Relaxed structures from a DFT study of one impact of a neutral 25 eV Ar atom on hydroxylated monoclinic HfO2(-111), with 2.3 terminal OH and 2.3 bridging OH per nm², after 4.6 exchanges per nm² of OH for Cl; incident along the normal, aimed at a point 0.1 Å from the highest Hf atom, on a line that passes 1.97 Å from Cl 1.2 Å above the top and 0.10 Å from Hf 0.3 Å below the top

They can include metastable forms, forms that only their symmetry keeps from distorting, and reference structures, such as a clean host or a free molecule. Many lattices were held, and may come from another functional. Learned potentials proposed many of the starting structures, and made any amorphous part.

A slab after an impact (6 Cl, 6 H, 48 Hf and 96 O atoms), relaxed in r2SCAN with the first 39 atoms held:
156
Lattice="11.8704 0 0 -4.9449 11.0328 0 0 0 28.1" pbc="T T F"
H 5.751 0.775 2.004
H 0.148 4.439 2
H 6.411 8.122 2.001
O 6.536 0.742 2.556
O 0.933 4.409 2.553
O 7.196 8.091 2.554
H 7.313 2.317 2.789
H 1.708 5.995 2.787
H -3.897 9.674 2.787
O 7.827 3.063 3.194
O 2.221 6.74 3.193
O -3.384 10.418 3.194
O 10.59 0.437 3.717
O 4.985 4.115 3.717
O -0.62 7.793 3.717
O 4.18 0.523 3.891
O -1.425 4.201 3.891
O 4.84 7.878 3.891
O 1.743 1.992 4.309
Hf 9.5 2.307 4.263
O 8.008 5.67 4.308
Hf 3.895 5.984 4.263
O 2.403 9.348 4.307
Hf -1.71 9.662 4.263
Hf 6.26 0.164 4.485
O 8.253 0.694 4.528
Hf 3.756 2.563 4.468
Hf 0.655 3.841 4.484
O 2.648 4.372 4.528
Hf -1.849 6.241 4.467
Hf 6.92 7.519 4.484
O -2.957 8.05 4.527
Hf 4.416 9.918 4.467
Hf 0.508 0.409 4.787
Hf 6.774 4.087 4.787
Hf 1.168 7.764 4.787
O 5.817 2.115 5.188
O 0.213 5.793 5.187
O 6.478 9.47 5.187
O -0.558 2.245 5.384
O 5.705 5.923 5.39
O 0.1 9.598 5.389
O 8.508 3.215 5.728
O 2.906 6.888 5.734
O -2.701 10.558 5.735
O 3.714 2.801 6.433
O -1.889 6.482 6.432
O 4.369 10.144 6.432
O 6.63 0.165 6.8
O 1.025 3.842 6.8
O 7.289 7.52 6.8
O 0.205 0.295 6.958
O 6.47 3.972 6.961
O 0.864 7.649 6.96
Hf 5.492 1.983 7.303
Hf -0.113 5.66 7.302
Hf 6.151 9.338 7.303
O 4.214 0.404 7.543
O -1.392 4.083 7.542
Hf -0.264 2.293 7.553
Hf 6.003 5.971 7.561
O 4.876 7.761 7.565
Hf 0.399 9.647 7.56
O 9.636 1.668 7.68
Hf 8.522 3.493 7.746
O 4.037 5.347 7.725
O -1.566 9.027 7.749
Hf 2.918 7.17 7.753
Hf -2.687 10.848 7.751
Hf 8.38 0.108 8.001
Hf 2.774 3.787 8.005
Hf -2.831 7.463 8.004
O 1.786 1.808 8.317
O 8.05 5.485 8.32
O 2.446 9.161 8.322
O 7.246 1.958 8.546
O 1.637 5.636 8.544
O -3.97 9.314 8.543
O 4.492 2.863 8.878
O -1.116 6.534 8.877
O 5.155 10.231 8.874
O -0.258 2.636 9.574
O 6.013 6.311 9.585
O 0.41 9.999 9.579
O 8.879 3.567 9.953
O 3.273 7.242 9.958
O -2.333 10.92 9.952
O 8.054 0.03 10.139
O 2.448 3.709 10.141
O -3.156 7.387 10.136
Hf 1.47 1.729 10.436
Hf 7.732 5.409 10.443
Hf 2.128 9.087 10.443
O 0.201 0.145 10.642
O 6.468 3.823 10.65
O 0.859 7.503 10.64
Hf 7.575 2.032 10.786
Hf 1.969 5.712 10.792
Hf -3.637 9.389 10.785
Hf 4.509 3.232 10.88
Hf -1.095 6.914 10.875
Hf 5.17 10.587 10.876
O 5.648 1.418 10.997
O 0.04 5.097 11.001
O 6.305 8.773 10.991
Hf -1.246 3.517 11.149
Hf 5.021 7.195 11.155
Hf -0.586 10.874 11.15
O 9.62 1.541 11.481
O 4.021 5.22 11.485
O -1.594 8.902 11.487
O 3.23 1.687 11.676
O -2.376 5.373 11.687
O 3.891 9.043 11.683
O 0.466 2.56 12.009
O 6.753 6.261 12.026
O 1.13 9.924 12.02
O 7.653 2.492 12.82
O 2.058 6.187 12.816
O -3.562 9.841 12.824
O 4.894 3.322 13.027
O -0.72 7.02 13.022
O 5.556 10.679 13.024
O 10.256 3.406 13.246
O -0.94 10.778 13.249
O 4.665 7.092 13.254
Hf 9.393 1.437 13.618
Hf 3.783 5.115 13.619
Hf -1.821 8.8 13.623
O 2.487 3.552 13.695
O 3.148 10.911 13.714
O -3.107 7.234 13.802
Hf 3.64 1.736 13.875
Hf 0.528 2.963 13.933
Hf -1.957 5.413 13.863
Hf 4.302 9.09 13.871
Hf 6.795 6.643 13.961
Hf 1.187 10.329 13.951
O 1.73 1.169 14.278
Hf 6.538 3.26 14.338
O 8.002 4.843 14.283
O 0.106 4.919 14.29
Hf 0.924 6.949 14.336
O 2.391 8.53 14.287
Hf -4.679 10.616 14.344
O 5.703 1.243 14.395
O 6.36 8.596 14.392
O 11.171 1.45 14.663
O 5.564 5.126 14.669
O -0.041 8.814 14.664
Cl 8.306 2.277 15.861
Cl 2.683 5.945 15.853
Cl -2.899 9.649 15.864
Cl 4.201 2.822 16.103
Cl -1.258 6.477 16.104
Cl 4.892 10.194 16.097
